Simulation summary

crystal & symmetry & method & remark & enthalpy of mixing ΔH$_{mix}$ from the Cmcm end members SrAgAsO$_4$ and SrAgPO$_4$ [meV/atom] \\
\hline
Sr$_2$Ag$_2$AsPO$_8$ & Amm2, no. 38 & SOGGA11 & doubtful: it includes the strain energy of another functional's geometry & 4.073 \\